Simulation summary

VMnCsF₆ in P312 / MACE-MPA-0 (machine-learned potential) / stiffness matrix element C44: 2.54 GPa / polycrystalline Poisson's ratio ν (Hill average): 0.315 / longitudinal wave velocity of the polycrystalline aggregate: 2.922 km s⁻¹ / shear sound speed (polycrystalline): 1.518 km s⁻¹ / Debye characteristic temperature from elastic data: 182.9 K
CuAuSn in I4/mmm / HSE / calculated E_gap: 0.0 eV
Nb₂YKO₆ in I-42m / MACE-MPA-0 (machine-learned potential) / ΔHf: -2.7 eV per atom
Pt2GaS3 in Cm / HSE / near-Fermi-level density of states (DOS, window half-width ≈ 0.4 eV): 0.191 states/eV per atom
Mg₃SiS₂F₆ in P-3m1 / HSE06+BSE / RI at 589 nm (incl. excitons): 1.947
ordered Sn₂Ge₀.₅Si₀.₅C in Pm, +4.5% uniaxial strain along [100], other dimensions held / SevenNet-l3i5 (machine-learned potential) / strain energy Es: 10.34 meV per atom / tension-positive uniaxial stress: 2.897 GPa
MnIr2Ge in Fm-3m / rSCAN / near-Fermi-level density of states (DOS, window half-width ≈ 0.2 eV): 0.306 states/eV per atom / ⟨vF⟩: 5.202 10⁵ m/s / spin polarization P close to the Fermi level: 95.17 % / highest spin moment of any atom: 3.733 μ_B
CaAgPb2 in P4/nmm / DFT-LDA / softest optical mode frequency at q = 0 (negative if unstable): 22.85 cm⁻¹
krypton in Fm-3m / rVV10 / atomic volume: 42 Å³/atom
Cu₄CdSrO₆ in Pmm2 / PBEsol+U / near-Fermi-level density of states (DOS, window half-width ≈ 0.4 eV): 0.292 states/eV per atom
ordered Hf₀.₅Zr₀.₅Ta₂MoC₃ in Pm, -0.75% biaxial strain in the (010) plane / HSE12s / calculated E_gap: 0.0 eV
C₈H₅NiS₅ in P2₁, at 3 GPa / rVV10 / magnetic moment: 0.1 μB per atom
Ge3Si in P21/m, +2% biaxial strain in the (001) plane / GFN1-xTB (tight binding) / softest optical mode frequency at q = 0 (negative if unstable): 51.02 cm⁻¹
MnFeIr2Co2Ga2 in P-4m2 / GGA-PBEsol / near-Fermi-level density of states (DOS, window half-width ≈ 0.2 eV): 0.322 states/eV per atom / spin polarization P close to the Fermi level: 66.45 % / highest spin moment of any atom: 3.119 μ_B
CH4N2S in P21212 / HSE06+D3(BJ) / calculated lowest direct bandgap: 4.737 eV
ordered In₀.₅Al₀.₅P₀.₅Sb₀.₅ in P-4m2 / r²SCAN / softest optical mode frequency at q = 0 (negative if unstable): 42.56 cm⁻¹